[GGA-PBEsol] (11-20) CeTiS2 surface (R-3m), 5.6-Å-thick slab: E_vac − E_F = 2.78 eV
[GGA-PBE] Hf2Ta3 (C2/m), (110) surface, 8.8 Å film: E_vac − E_F = 4.02 eV